Simulation summary

| crystal | space group | theory | result |
|---|---|---|---|
| Zn₄TeSeO₂ | No. 111 | PBE | density 5.616 g/cm³; mean distance to the nearest neighbour 2.210 Å; lattice constant a 5.367 Å; lattice constant c 5.134 Å; mean distance from Se to its 4 nearest neighbours 2.470 Å; mean distance from O to its 4 nearest neighbours 2.109 Å |
| AlInPO₅ | No. 1 | r²SCAN | density 4.551 g/cm³; mean distance to the nearest neighbour 1.677 Å; lattice constant a 4.924 Å; lattice constant b 6.465 Å; lattice constant c 6.858 Å; mean distance from In to its 5 nearest neighbours 2.367 Å |
| Zn2SnSiO6 | R3 | PBEsol | density 6.284 g/cm³; mean distance to the nearest neighbour 1.867 Å; lattice constant a 5.076 Å; lattice constant c 13.27 Å; mean distance from Sn to its 6 nearest neighbours 2.077 Å; mean distance from Si to its 6 nearest neighbours 1.814 Å |
| TiRu₂GeO₈ | No. 71 | PBE | density 5.858 g/cm³; mean distance to the nearest neighbour 1.933 Å; lattice constant a 5.919 Å; lattice constant b 6.492 Å; lattice constant c 6.649 Å; mean distance from Ru to its 6 nearest neighbours 1.992 Å |